Simulation summary

crystal & case & method & minimum In–P bond length [Å] & largest bonded In–P distance [Å] & In(surface)-N(adsorbate) bond distance [Å] \\
\hline
clean InP(110) surface & surface In atom (bonded to 3 P, and to N of the adsorbate; 0.3 Å below the adsorbate-free surface's top heavy atom) beside intact adsorbed SiMe3(NMe2), coverage = 0.68/nm2 & r2SCAN+rVV10 & 2.53 & 2.60 & 2.39 \\